| Compound | Space group | Functional | r2SCAN-calculated mean Grüneisen constant at 300 K |
|---|---|---|---|
| Nb3S2 | I4/mmm | r²SCAN+rVV10, quasi-harmonic to first order | 0.27 |
| Nb3 Se2 | I4/mmm, no. 139 | r²SCAN+rVV10, quasi-harmonic to first order | 0.61 |